1. Rh growth on Rh(211) by thermal ALD with alternating Rh(cod)(acac) and HCOOH exposures, doses: 10 Pa for 2 s then 100 Pa for 10 s, with 5 s purges, acac: acetylacetonate, cod: 1,5-cyclooctadiene: a mean-field microkinetic model on RPBE//rev-vdW-DF2 (worse than guessing on published processes) (remark: this model missed its lab check; every site acts as a step edge in the model; the precursor already loosens a ligand as it lands; the model has no sink for the precursor's carbon, so any that stays limits growth; no growth of Rh; that may be false, as this functional puts deposition too far uphill) net Rh growth per cycle at 200 °C 0.0085 atoms/nm²